Computed values

## P(NMe2)3 adsorbed on hydroxylated α-Al2O3(0001), with 15.3 bridging OH per nm², molecular adsorbate, areal density 0.73 nm⁻²
rev-vdW-DF2//r²SCAN+rVV10 results
remark: not checked against measurements
adsorption energy (negative if bound): -0.77 eV

## acetylacetone (enol) adsorbed on amorphous SiO2 with 4.1 OH per nm², molecular adsorbate, areal density 0.69 nm⁻²
RPA@PBEsol//r²SCAN+rVV10 results
remark: the same calculation in CCSD(T)-corrected RPA+rSE missed its lab check; one small patch, and a learned potential made the glass; the surface is metastable, as it has a lower form
adsorption energy (negative if bound): -0.91 eV

## SiMe3(NMe2) adsorbed on Mo(110), with half a layer of O in threefold hollows (2×1), coverage 0.89 per nm², intact
RPA@PBEsol//r²SCAN+rVV10 results
remark: not checked against measurements
adsorption energy (negative if bound): -0.66 eV

## HNMe2 adsorbed on Si(100)-(2×1), with one NH2 and one H on each dimer, and every NH2 on the same side of the row, molecular adsorbate, areal density 0.85 nm⁻²
RPBE-D3//r²SCAN+rVV10 results
remark: not checked against measurements
adsorption energy (negative if bound): -0.49 eV